DFT results

crystal  space group  case  method  remark  result  lab value
AgIn  Pm-3m  using the AgCd cell parameters  r2SCAN+D3(BJ)  -  N(E) within ~0.2 eV of EF 0.343 states/eV per atom; average vF 12.07 10⁵ m/s  -
Sc3GaN4  Cmmm  -  PET-OMat-S (machine-learned potential)  -  Hill shear modulus 119.2 GPa; Young's modulus E in the Hill approximation 296.1 GPa; νH 0.242; speed of sound (longitudinal, polycrystalline) 8.500 km s⁻¹; S-wave velocity of the polycrystalline material 4.961 km s⁻¹; Debye temperature derived from elastic moduli 732.9 K  -
VCrCSi  R3m  -  DFT (PBEsol)  -  V/N 10.8 Å³ per atom  -
vanadium diselenide  -  sheet, +1% uniaxial strain along the shortest lattice vector, other dimensions fixed  DFT (PBEsol)  not the ground state  average nearest-neighbor distance 2.461 Å; thickness excluding van der Waals radii 3.155 Å; shortest bond length from V to its first coordination sphere 2.461 Å; largest V–ligand distance in the first coordination shell 2.467 Å  -
Ba3ZrPb2O9  P4/mmm  -  r2SCAN meta-GGA  doubtful: it includes the strain energy of another functional's geometry  formation energy from the elements -2.47 eV/atom  -
WSeO6  Cmm2  on the lattice of WMoO6  HSE06 hybrid DFT  -  calculated Eg 0.93 eV  -
CoPt3Ge2Si2  Pm  -  MACE-MPA-0 (machine-learned potential)  -  minimum optical phonon frequency ω_min at the Γ point (imaginary modes negative) 53.79 cm⁻¹  -
18H-silicon carbide  -  biaxially strained by +2% in the (11-20) plane  HSE06@PBE  -  calculated direct gap Eg,dir 4.052 eV  unstrained SiC (cubic, F-43m): smallest direct gap = 6.0 eV (300 K)
BiNb2SbS4  P-3m1  +1% biaxial strain in the (0001) plane, other dimensions held  DFT-LDA  doubtful  N(E) within ~0.2 eV of EF 0.240 states/eV per atom  -
Sb2SeTe2  -  sheet  r2SCAN meta-GGA  -  average electron effective mass 0.12 m_0  -
Mg3GaP  Pm-3m  -  PET-MAD-S 1.6 (machine-learned potential)  -  speed of sound (longitudinal, polycrystalline) 5.333 km s⁻¹; S-wave velocity of the polycrystalline material 2.821 km s⁻¹; Debye temperature derived from elastic moduli 331.6 K  -
anatase-type zirconium dioxide  -  -  RPBE  doubtful: it includes the strain energy of another functional's geometry  energy difference ΔE with respect to the fluorite structure -116.0 meV/atom  -
PtPdGeSi  Pm  -  DFT (PBEsol)  -  N(E) within ~0.4 eV of EF 0.263 states/eV per atom  -
AlIn  P4/mmm  uniaxial strain ∥ [001]: +4.5%  r2SCAN meta-GGA  without LO-TO splitting  highest optical phonon frequency at Γ 202 cm⁻¹  -
zirconium monocarbide  F-43m  using the TiC cell parameters  HSE06 hybrid DFT  -  calculated Eg 0.72 eV  -
Ti6CN5  P2/m  -  DFT (PBEsol)  -  lattice parameter a 5.171 Å; b 2.981 Å; length of lattice vector c 7.306 Å; density 5.444 g/cc; average nearest-neighbor distance 2.102 Å; conventional unit cell angle β 90.05 deg  -
MgZrN2  R-3m  -  PET-OMat-S+D3(BJ) (machine-learned potential)  -  Hill shear modulus 130.9 GPa; Young's modulus E in the Hill approximation 318.1 GPa; single-crystal elastic constant C11 430.8 GPa; single-crystal elastic constant C12 99.53 GPa; single-crystal elastic constant C13 71.39 GPa; single-crystal elastic constant C33 339.5 GPa  -
InGa6AlN8  P-42m  biaxially strained by -1.2% in the (001) plane  HSE06@PBE  -  calculated direct gap Eg,dir 2.590 eV  -
Al2AsSb  R3m  -  DFT (PBE)  -  mh* (harmonic average over directions) 0.176 m_0; Hill shear modulus 33.07 GPa; Young's modulus E in the Hill approximation 82.93 GPa; single-crystal elastic constant C11 104.7 GPa; single-crystal elastic constant C12 33.30 GPa  -
high quartz (silicon dioxide)  -  -  SCAN  doubtful: it includes the strain energy of another functional's geometry  E − E(C2221) 0.75 meV/atom  -
YHfCo11  Imm2  under +3.38% shear between [001] and [010]  PET-OMat-S (machine-learned potential)  -  total energy per atom referenced to zero strain 1.995 meV/atom; shearing stress 1.460 GPa  -
Mg2AgCd  Fm-3m  -  DFT (PBE)  -  N(E) within ~0.2 eV of EF 0.270 states/eV per atom; average vF 12.90 10⁵ m/s  -
HfSSe  P3m1  +1.5% uniaxial deformation along [1-100], cell otherwise fixed  DFT-LDA  -  total energy per atom referenced to zero strain 1.647 meV/atom; uniaxial normal stress (compression negative) 2.029 GPa  -
SnMo3S8  Imm2  -  DFT-LDA  -  calculated Eg 0.00 eV  -